Calculated properties

Within r²SCAN, CuSn2 (Pnnm) (remark: without LO-TO splitting) is found to have a top zone-centre optical mode of 211 cm^-1.

ordered Sn0.25Si0.75 (Pmmn) (-1.5% (010) biaxial strain) was studied in PET-OMat-S (machine-learned potential) (remark: without LO-TO splitting), where its top zone-centre optical mode equals 492 cm^-1.

Within r²SCAN, Ba2SrS3 (P-3m1) (remark: without LO-TO splitting) is found to have a top zone-centre optical mode of 249 cm^-1.

Within GGA-PBEsol, Nb3Au2 (I4/mmm) (+3% uniaxial strain along [100]) (remark: without LO-TO splitting) is found to have a top zone-centre optical mode of 245 cm^-1.